First-principles data

Q: What does HSE06 give for the cadmium–lithium complex (Cd_Ga–Li_i) in hexagonal gallium(III) nitride (charge-state-specific ground-state geometry) (remark: it may have changed its form; not checked against measurements)?
A: The change in formation energy at +2% biaxial strain in the (001) plane (charge +1, Fermi level at the valence band top) is -429 meV.

Task: estimate the HSE06 result for the gallium–sodium complex (Ga_Si–Na_i) in alpha-quartz silicon dioxide (charge-state-specific ground-state geometry) (remark: the supercell may bias an open shell's anisotropy; it may have changed its form; not checked against measurements).
Answer: change in formation energy at +2% biaxial strain in the (001) plane (charge +1, Fermi level at the valence band top) -173 meV

Task: estimate the HSE06 result for the aluminum–oxygen complex (Al_Si–O_N) in sinoite (disilicon dinitride oxide) (charge-state-specific ground-state geometry) (remark: the supercell may bias an open shell's anisotropy; a charge isn't stable at this strain; not checked against measurements).
Answer: change in formation energy at +2% biaxial strain in the (001) plane (charge +1, Fermi level at the valence band top) -103 meV